DFT results

HSE06 on r2SCAN geometries predicts that an O atom (bonded to 2 In and 1 Ga; 3.88 Å from the defect) at an O vacancy (charge +2; the missing O was bonded to 2 Ga and 1 Zn; nearest metals Ga at 1.9 Å, Zn at 1.9 Å, Ga at 2.0 Å, Zn at 3.2 Å and Zn at 3.3 Å) in amorphous InGaZnO₄ quenched at 3 K/ps (remark: such values missed their lab check; a learned potential made the glass) has a quadrupole coupling C_Q of ¹⁷O of 5.63 MHz.